Simulation summary

With transition-state theory on rev-vdW-DF2//r²SCAN+rVV10 (no better than guessing on published processes), we obtain for the initial uptake of MoO2Cl2 after the inhibitor acetylacetone (enol) (100 Pa; a full layer wherever it stays) on a-WO$_{3}$ vs. a-HfO$_{2}$ substrate pair (the former modeling W native oxide with 4.1 OH/nm², the latter with 6.7 OH/nm²) (precursor at 10 Pa) (remark: this method missed its lab check on sticking probabilities; first steps on ideal surfaces, not a film's selectivity; one patch of a glass that a learned potential made; the limits are for a further step that takes 1 s or no time; this approach missed its lab check on selectivity; uptake on HfO2 is rough; uptake on oxidised W is rough) a lower bound on log₁₀(r_W,ox/r_HfO$_{2}$) for oxidized W at 250 °C of 5.8 and a log10 of the oxidized-W/HfO$_{2}$ uptake rate ratio, upper limit, at 250 °C of 8.0.